DFT results

crystal & system & functional & remark & quadrupole coupling C_Q of ¹⁷O [MHz] & field-gradient asymmetry η \\
\hline
a-InGaZnO4 (cooling rate 3 K/ps) & O atom (of a hydroxyl; neighbours Zn at 1.97 Å (which has 4 O), Zn at 2.05 Å (4 O), In at 2.22 Å (5 O); H at 0.984 Å; 0.98 Å from the defect) at an O vacancy holding two H (charge +2; as one H on metal and a hydroxyl; the missing O was bonded to 3 Ga; nearest metals Ga at 1.6 Å, Ga at 2.1 Å, Ga at 2.7 Å, Ga at 2.9 Å and In at 3.4 Å) & LAK on r²SCAN geometries & such values missed their lab check; a learned potential made the glass; includes a lasting rearrangement of the glass & -5.22 & 0.19 \\